DFT results

formula; space group; functional; result; expt.
Mn1 Ti2 Zr1; #123; PBEsol; "C13 90.94 GPa; C33 161.9 GPa; C44 20.41 GPa; Voigt-Reuss-Hill Poisson ratio ν_VRH 0.373; polycrystalline P-wave velocity 5.328 km/s; polycrystalline shear wave velocity 2.396 km/s"; -
Ga1 Ge1 Mn1; #129; PBEsol; "C13 77.93 GPa; C33 257.1 GPa; C44 82.44 GPa; maximum local spin moment 1.724 Bohr magnetons; Voigt-Reuss-Hill Poisson ratio ν_VRH 0.296; polycrystalline P-wave velocity 5.303 km/s"; ordered moment = 1.66 μB (Cu2Sb type, for Mn, M(I) site)
BaVNiP2; I-4m2; PBEsol; "C13 54.15 GPa; C33 108.4 GPa; C44 45.70 GPa; maximum local spin moment 0.865 Bohr magnetons; Voigt-Reuss-Hill Poisson ratio ν_VRH 0.257; polycrystalline P-wave velocity 5.139 km/s"; -
Ba1 Cu1 Ge1 Sr1; #160; PBEsol; "C13 6.97 GPa; C33 30.69 GPa; C44 1.84 GPa; Voigt-Reuss-Hill Poisson ratio ν_VRH 0.312"; -